Simulation summary

P2O5 in I-4, no. 82 by r2SCAN meta-GGA => formation energy per atom -2.06 eV per atom [measured: P2O5 (M form, R3c): formation enthalpy -360 kcal/mol (291 K, from white P, combustion calorimetry)]
Ir2BiO7 in Aea2, no. 41 by r2SCAN+rVV10 => density 9.16 g/cm^3, energy above the lowest-energy combination of other phases 31 meV atom⁻¹, cohesive energy of the solid 4.70 eV per atom, N(E_F) 0.34 per eV per atom
Fe2MoO5 in P21/m by r2SCAN+U, by a search for non-collinear orders => total magnetic moment allowing for noncollinear order 0.00 μB per formula unit
KMgFeP2O8 in P2_1/c, no. 14 by r2SCAN+U => net magnetic moment μ 0.00 μB/atom
Cu2PF in P1, no. 1 by r2SCAN+rVV10 => volume 13.2 Å3/atom
W2MoO7 in P2/c by r2SCAN+U+rVV10 => formation energy per atom -2.10 eV per atom
AlNi2Co7 in P2/m, no. 10 by r2SCAN meta-GGA => formation energy per atom -0.07 eV per atom
BaGeO2 in P-1 by r2SCAN meta-GGA => density 5.48 g/cm^3, energy above the lowest-energy combination of other phases 75 meV atom⁻¹, cohesive energy of the solid 5.20 eV per atom